Formula & Case & Functional & Remark & Activation barrier [eV] & Reverse barrier (from the adsorbed products) [eV] \\
\hline
OH-terminated amorphous SiO₂ (4.1 OH/nm²) & reaction O-H* + O-SiH3* → (O)2SiH2* + H2 (later ligand exchange; following O-H* + SiH3(NiPr2) → O-SiH3* + HNiPr2; the grafted Si is bonded to one O of the surface), periodic surface cell, 1.45 nm² & ωB97M-V//r²SCAN+rVV10 with a CCSD(T) cluster correction & r2SCAN+rVV10 missed its lab check on barriers; one patch of a glass that a learned potential made & 1.51 & 2.31 \\